RPBE//r2SCAN+rVV10 run on α-quartz SiO2(0001) with 9.7 F per nm², etch step (*O)2SiF2 + CF2(g) → (*O)SiF2-CF2-*O (CF2 inserting into the Si-O back bond), 1.44 nm² cell (remark: r2SCAN+rVV10 missed its lab check on barriers) finished: barrier height ΔE‡ above the adsorbed pre-reaction complex = 1.14 eV, ΔE_TS vs. isolated reactants = 1.25 eV, backward barrier = 1.18 eV, E_a,overall (largest value of later-state energy minus earlier-state energy) = 1.25 eV
r2SCAN+rVV10 run on H-terminated Si(001)-(2×1), reaction H* + H* → H2(g) (recombinative desorption) at neighbouring atoms of two dimers in one row (Si-H and Si-H), lateral cell area of 2.36 nm² (remark: this method missed its lab check on barriers) finished: activation energy E_a = 2.33 eV, backward barrier from the adsorbed products = 0.07 eV, energetic span δE, max(E_j − E_i) with state j after state i, desorption included = 2.33 eV